Computed values

Within r²SCAN with semicore states, an O atom (bonded to 3 In and 1 Ga at 1.99 to 2.30 Å) in a-In–Ga–Zn–O with cation ratio In:Ga:Zn = 2:3:1 (sample 5, generated by quenching, no defect introduced) (remark: such values missed their lab check; a learned potential made the glass; the sign means little, as η is near 1) is found to have a ¹⁷O C_Q of -2.05 MHz.
Within HSE06 on r²SCAN geometries, an O atom (bonded to 2 In and 1 Ga; 3.87 Å from the defect) at an O vacancy (charge +2; the missing O was bonded to 3 In and 1 Ga; nearest metals In at 2.3 Å, Ga at 2.4 Å, In at 2.5 Å, In at 3.2 Å and Ga at 3.5 Å) in a-In-Ga-O (cation ratio In:Ga = 2:1) (remark: such values missed their lab check; a learned potential made the glass) is found to have a ¹⁷O C_Q of 5.21 MHz.
Within DFT-r2SCAN, an O atom (bonded to 4 In; 2.76 Å from the defect) at an O vacancy (charge 0; the missing O was bonded to 3 In; nearest metals In at 1.5 Å, In at 2.3 Å, In at 2.8 Å, In at 3.8 Å and In at 3.9 Å) in a-In–Ga–Zn–O with cation ratio In:Ga:Zn = 4:1:1 (remark: such values missed their lab check; a learned potential made the glass; includes a lasting rearrangement of the glass; the sign means little, as η is near 1) is found to have a ¹⁷O C_Q of -2.15 MHz and a quadrupolar asymmetry of 0.91.
Within LAK on r²SCAN geometries, an O atom (bonded to 4 In; 3.28 Å from the defect) at an O vacancy holding one H (charge +1; as H on metal; the missing O was bonded to 4 In; nearest metals In at 2.2 Å, In at 2.3 Å, In at 2.3 Å, In at 2.4 Å and In at 3.6 Å) in a-In-Ga-O (cation ratio In:Ga = 3:1) (remark: such values missed their lab check; a learned potential made the glass) is found to have a ¹⁷O C_Q of -2.63 MHz.
Within DFT-r2SCAN, an O atom (bonded to 3 In and 1 Ga; 3.04 Å from the defect) at interstitial H (charge -1; as a hydroxyl; nearest metals Ga at 2.5 Å, In at 2.7 Å, Ga at 2.7 Å, In at 2.9 Å and Ga at 3.1 Å) in amorphous In-Ga-Zn oxide (In:Ga:Zn = 3:1:1) (remark: such values missed their lab check; a learned potential made the glass; it may ionize in a larger cell; metals trap two of the electrons, and in HSE06 such forms are almost never as stable as charge +1; includes a lasting rearrangement of the glass) is found to have a ¹⁷O C_Q of 1.85 MHz and a quadrupolar asymmetry of 0.62.
An O atom (bonded to 3 Ga; 2.46 Å from the defect) at an O vacancy (charge +2; the missing O was bonded to 3 Ga; nearest metals Ga at 1.9 Å, Ga at 2.2 Å, Ga at 2.6 Å, In at 2.8 Å and Ga at 3.1 Å) in a-In-Ga-O (cation ratio In:Ga = 1:2) was studied in DFT-r2SCAN (remark: such values missed their lab check; a learned potential made the glass; includes a lasting rearrangement of the glass), where its ¹⁷O C_Q equals 6.28 MHz and its quadrupolar asymmetry equals 0.59.
Within LAK on r²SCAN geometries, an O atom (bonded to 3 Ga and 1 Zn; 3.09 Å from the defect) at an O vacancy holding one H (charge +1; as H on metal; the missing O was bonded to 2 Ga; nearest metals Ga at 1.8 Å, Ga at 2.4 Å, Zn at 2.7 Å, Ga at 2.9 Å and Zn at 3.0 Å) in a-In–Ga–Zn–O with cation ratio In:Ga:Zn = 1:4:1 (remark: such values missed their lab check; a learned potential made the glass; the sign means little, as η is near 1) is found to have a ¹⁷O C_Q of 1.09 MHz.
An O atom (bonded to 1 In and 2 Ga at 1.82 to 2.18 Å) in amorphous In-Ga oxide (In:Ga = 1:5) (defect-free, quenched sample 6) was studied in LAK on r²SCAN geometries (remark: such values missed their lab check; a learned potential made the glass), where its ¹⁷O C_Q equals 5.05 MHz.
Within r²SCAN with semicore states, an O atom (bonded to 2 Ga and 1 Zn at 1.82 to 1.88 Å) in a-Ga-Zn-O (cation ratio Ga:Zn = 2:1) (sample 7, generated by quenching, no defect introduced) (remark: such values missed their lab check; a learned potential made the glass) is found to have a ¹⁷O C_Q of 4.60 MHz.
An O atom (bonded to 3 In at 2.04 to 2.10 Å) in amorphous In-Zn oxide (In:Zn = 1:2) (defect-free, quenched sample 5) was studied in r²SCAN with semicore states (remark: such values missed their lab check; a learned potential made the glass; the sign means little, as η is near 1), where its ¹⁷O C_Q equals 4.23 MHz.
Within DFT-r2SCAN, an O atom (bonded to 1 Ga and 3 Zn; 3.71 Å from the defect) at interstitial H (charge -1; as a hydroxyl; nearest metals Ga at 2.4 Å, Zn at 2.4 Å, Zn at 2.5 Å, Zn at 2.6 Å and Zn at 2.7 Å) in a-Ga-Zn-O (cation ratio Ga:Zn = 1:2) (remark: such values missed their lab check; a learned potential made the glass; metals trap two of the electrons, and in HSE06 such forms are almost never as stable as charge +1) is found to have a ¹⁷O C_Q of -1.78 MHz and a quadrupolar asymmetry of 0.59.
An O atom (bonded to 1 In and 3 Zn; 3.28 Å from the defect) at an O vacancy holding one H (charge +1; as H on metal; the missing O was bonded to 1 In and 2 Zn; nearest metals Zn at 1.7 Å, Zn at 1.9 Å, In at 2.2 Å, Zn at 3.3 Å and Zn at 3.5 Å) in a-In-Zn-O (cation ratio In:Zn = 1:1) was studied in DFT-r2SCAN (remark: such values missed their lab check; a learned potential made the glass), where its ¹⁷O C_Q equals -2.57 MHz and its quadrupolar asymmetry equals 0.44.
Within LAK on r²SCAN geometries, an O atom (bonded to 2 Ga and 1 Zn at 1.82 to 2.00 Å) in a-In–Ga–Zn–O with cation ratio In:Ga:Zn = 1:2:1 (sample 6, generated by quenching, no defect introduced) (remark: such values missed their lab check; a learned potential made the glass) is found to have a ¹⁷O C_Q of 4.50 MHz.
Within LAK on r²SCAN geometries, an O atom (neighbours Ga at 1.80 Å (which has 4 O), Zn at 1.92 Å (4 O), Zn at 1.94 Å (2 O); 3.05 Å from the defect) at an O vacancy holding one H (charge -1; as H on metal; the missing O was bonded to 1 Ga and 3 Zn; nearest metals Zn at 1.5 Å, Ga at 1.7 Å, Zn at 2.0 Å, Zn at 2.3 Å and Ga at 3.5 Å) in a-In–Ga–Zn–O with cation ratio In:Ga:Zn = 1:3:6 (remark: such values missed their lab check; a learned potential made the glass; metals trap two of the electrons, and in HSE06 such forms are almost never as stable as charge +1) is found to have a ¹⁷O C_Q of 4.25 MHz and a quadrupolar asymmetry of 0.60.
An O atom (bonded to 4 Zn; 3.71 Å from the defect) at an O vacancy (charge +2; the missing O was bonded to 1 Ga and 3 Zn; nearest metals Ga at 2.0 Å, Zn at 2.1 Å, Zn at 2.6 Å, Zn at 2.7 Å and Ga at 3.2 Å) in a-Ga-Zn-O (cation ratio Ga:Zn = 1:5) was studied in DFT-r2SCAN (remark: such values missed their lab check; a learned potential made the glass), where its ¹⁷O C_Q equals 2.58 MHz and its quadrupolar asymmetry equals 0.27.
Within LAK on r²SCAN geometries, an O atom (bonded to 4 In at 2.10 to 2.28 Å) in a-In-Zn-O (cation ratio In:Zn = 2:1) (sample 6, generated by quenching, no defect introduced) (remark: such values missed their lab check; a learned potential made the glass) is found to have a ¹⁷O C_Q of -1.05 MHz.
An O atom (bonded to 3 Ga at 1.83 to 2.16 Å) in Ga2O3 with an amorphous structure (sample 5, generated by quenching, no defect introduced) was studied in LAK on r²SCAN geometries (remark: such values missed their lab check; a learned potential made the glass), where its ¹⁷O C_Q equals 5.71 MHz.
Within DFT-r2SCAN, an O atom (bonded to 3 In and 1 Zn; 3.79 Å from the defect) at an O vacancy holding one H (charge +1; as H on metal; the missing O was bonded to 2 Ga and 1 Zn; nearest metals Ga at 1.7 Å, Zn at 2.1 Å, Ga at 2.8 Å, Zn at 2.9 Å and In at 3.4 Å) in a-In–Ga–Zn–O with cation ratio In:Ga:Zn = 2:1:2 (remark: such values missed their lab check; a learned potential made the glass; includes a lasting rearrangement of the glass) is found to have a ¹⁷O C_Q of -2.27 MHz and a quadrupolar asymmetry of 0.73.
Within r²SCAN with semicore states, an O atom (bonded to 1 In and 3 Zn at 1.93 to 2.15 Å) in a-In-Zn-O (cation ratio In:Zn = 1:5) (sample 3, generated by quenching, no defect introduced) (remark: such values missed their lab check; a learned potential made the glass) is found to have a ¹⁷O C_Q of 1.51 MHz.
Within HSE06 on r²SCAN geometries, an O atom (neighbours Ga at 1.77 Å (which has 4 O), Ga at 1.90 Å (5 O); 3.57 Å from the defect) at an O vacancy holding one H (charge -1; as H on metal; the missing O was bonded to 3 Ga; nearest metals Ga at 1.6 Å, Ga at 2.1 Å, Ga at 2.2 Å, Zn at 3.2 Å and Ga at 3.6 Å) in a-Ga-Zn-O (cation ratio Ga:Zn = 5:1) (remark: such values missed their lab check; a learned potential made the glass; metals trap two of the electrons) is found to have a ¹⁷O C_Q of -6.83 MHz and a quadrupolar asymmetry of 0.29.
Within DFT-r2SCAN, an O atom (bonded to 1 In and 2 Ga; 3.82 Å from the defect) at an O vacancy (charge +2; the missing O was bonded to 1 In and 2 Ga; nearest metals Ga at 1.8 Å, In at 1.9 Å, Ga at 2.9 Å, Ga at 3.2 Å and In at 3.7 Å) in amorphous In-Ga oxide (In:Ga = 1:1) (remark: such values missed their lab check; a learned potential made the glass) is found to have a ¹⁷O C_Q of 5.11 MHz and a quadrupolar asymmetry of 0.15.
An O atom (bonded to 1 Ga and 2 Zn; 3.72 Å from the defect) at an O vacancy (charge +2; the missing O was bonded to 2 Ga and 1 Zn; nearest metals Zn at 2.1 Å, Ga at 2.1 Å, Ga at 2.5 Å, Ga at 3.1 Å and Ga at 3.7 Å) in a-Ga-Zn-O (cation ratio Ga:Zn = 1:1) was studied in LAK on r²SCAN geometries (remark: such values missed their lab check; a learned potential made the glass; includes a lasting rearrangement of the glass), where its ¹⁷O C_Q equals 4.98 MHz.
Within HSE06 on r²SCAN geometries, an O atom (bonded to 1 In, 1 Ga and 2 Zn; 3.09 Å from the defect) at an O vacancy holding one H (charge -1; as H on metal; the missing O was bonded to 1 In, 1 Ga and 2 Zn; nearest metals Ga at 1.7 Å, Zn at 1.9 Å, In at 2.1 Å, Zn at 2.2 Å and Zn at 3.4 Å) in InGaZnO4 quenched into the amorphous state at 270 K ps⁻¹ (remark: such values missed their lab check; a learned potential made the glass; metals trap two of the electrons, and in HSE06 such forms are almost never as stable as charge +1) is found to have a ¹⁷O C_Q of 4.08 MHz.
An O atom (bonded to 4 In; 3.43 Å from the defect) at interstitial H (charge +1; as a hydroxyl; nearest metals In at 2.7 Å, In at 2.7 Å, In at 2.7 Å, In at 3.2 Å and In at 3.8 Å) in In2O3 with an amorphous structure was studied in HSE06 on r²SCAN geometries (remark: such values missed their lab check; a learned potential made the glass; the structure isn't a minimum in HSE06), where its ¹⁷O C_Q equals 2.89 MHz.